Computed values

Compound & System & Theory & Remark & Shortest edge of the pseudocubic cell [Å] & Middle edge of the pseudocubic cell [Å] & Longest edge of the pseudocubic cell [Å] \\
\hline
HfO$_2$:Y (12.5 cat%) in the monoclinic P21/c phase with compensating V_O on 3.12% of sites & in-plane cell vectors of the polar phase's (001) plane scaled by -2% biaxial strain, own orientation of lowest energy, one special quasi-random Hf$_{28}$Y$_4$O$_{62}$ cell & PBEsol & not checked against measurements & 4.954 & 5.134 & 5.383 \\